DFT results

- β-Si3N4(0001) with 6.0 NH2 and 6.0 NH per nm², etch step (*N)2(*NH)Si(NH2) + HF(g) → (*N)(*NH)SiF(NH2) + *NH (HF breaking the Si-N back bond (to *N)), 1.50 nm² cell: RPBE//r2SCAN+rVV10 (remark: r2SCAN+rVV10 missed its lab check on barriers; a higher saddle may lie on the way) E_a from the adsorbed state 2.31 eV, transition-state energy relative to the separated reactants 1.81 eV
- Si(001)(2×1)-Cl, band of the symmetric Si-Cl stretch of Cl bonded to Si (mixed with the Ge-Si stretch of Si bonded to three Cl and Ge; skeletal bend at Si bonded to three Cl and Ge; one mode per cell) at the reacting site after the step SiCl2(g) + Cl* → SiCl3* (at a surface Ge atom next to Ge), 2.4 nm² per periodic cell: DFT-PBEsol (remark: the product may have lower forms) avg. bond length (stretching bonds) 2.041 angstrom
- clean 2×1-reconstructed Si(001) surface with one Sb impurity just beneath the reaction site, reaction SiH2Cl2(g) → SiHCl2* + H* (dissociative adsorption) at the two atoms of one dimer (bare Si and bare Si), in-plane supercell area 2.36 nm²: r2SCAN+rVV10 bond distance of the new Si-Si bond in the product state 2.32 angstrom, H-Si bond length of the newly formed bond in the product 1.49 angstrom
- cubic BP, As interstitial (As_i): DFT-HSE06 (remark: a lower state may be missing; not converged with the cell's size; this method missed its lab check) (1+/0) donor level above the valence band 0.65 eV, (1+/0) donor level below the conduction band 1.32 eV, (0/1−) acceptor level above the valence band 1.17 eV, (0/1−) acceptor level below the conduction band 0.79 eV
- α-cristobalite SiO2(101) with 4.9 single silanols per nm², reacted N,N'-dimethylacetamidine (turned into C4H11N2 (with H from the slab, with no bond to the surface)), coverage 0.61 per nm²: r2SCAN on r2SCAN+rVV10 geometries (remark: other products may be lower) change in vacuum level on adsorption (after minus before) -0.83 eV
- gaseous TaF2(OH), name: difluoro(hydroxo)tantalum: binary-encounter-Bethe (BEB) theory on Hartree-Fock orbitals with an ωB97M-V threshold (remark: not checked against measurements; Hartree-Fock's electronic state may differ from DFT's) electron-impact total ionization cross section (TICS) at 8 eV 0.0832 Å², electron-impact total ionization cross section (TICS) at 10 eV 0.626 Å², electron-impact total ionization cross section (TICS) at 12 eV 1.11 Å², electron-impact total ionization cross section (TICS) at 15 eV 1.67 Å², electron-impact total ionization cross section (TICS) at 20 eV 2.81 Å², electron-impact total ionization cross section (TICS) at 30 eV 5.06 Å²
- one Ru atom on a free-standing octahedral (1T) SnS2 monolayer missing one S atom from its upper face: rev-vdW-DF2 on r2SCAN+rVV10 geometries (remark: the same calculation in r2SCAN+rVV10 missed its lab check) E_ads at the most favorable site, referenced to the isolated atom, positive for binding 7.47 eV, relative energy of the permeation transition state (reference: isolated atom) -4.41 eV, most favourable site energy, adatom on the perfect sheet taken as zero -1.89 eV, ΔE_TS for passing through the sheet (ref. adatom on pristine sheet) 1.17 eV
- gas-phase dissociation MgEt(OH) → Mg(OH) + C2H5: r2SCAN-D4//ωB97X-D3(BJ) (remark: not checked against measurements) BDE at 0 K 2.09 eV